{"compound": "Ag4 Ba1 Sr2", "space_group": "Immm", "method": "r2SCAN+SOC", "remark": "doubtful: it includes the strain energy of another functional's geometry", "enthalpy of formation [eV per atom]": -0.29}
{"compound": "Fr4 Mg2 Se3 Te1", "space_group": "Cm", "method": "r²SCAN", "enthalpy of formation [eV per atom]": -1.38}
{"compound": "Ge2 Te7 Ti2", "space_group": "C2/m", "method": "r2SCAN-L", "remark": "doubtful: it includes the strain energy of another functional's geometry", "enthalpy of formation [eV per atom]": -0.25}
{"compound": "Al3 Ge1 Mn1 Si1 Y3", "space_group": "P-6", "system": "ferromagnetic configuration", "method": "mBEEF", "remark": "doubtful: it includes the strain energy of another functional's geometry", "enthalpy of formation [eV per atom]": -0.65}
{"compound": "Cu1 Ge4", "space_group": "P3_121", "method": "SevenNet-0 (machine-learned potential)", "enthalpy of formation [eV per atom]": 0.15}
{"compound": "Fe3 Ni2", "space_group": "P-3m1", "method": "mBEEF", "remark": "doubtful: it includes the strain energy of another functional's geometry", "enthalpy of formation [eV per atom]": 0.18}
{"compound": "WC-type TaN", "method": "PBEsol", "enthalpy of formation [eV per atom]": -1.36, "observed": "TaN (phase not stated): formation enthalpy -242.62 kJ/mol (298 K)"}
{"compound": "Al1 As1 S1 Si1", "space_group": "P3m1", "method": "r2SCAN+D3(BJ)", "enthalpy of formation [eV per atom]": -0.58}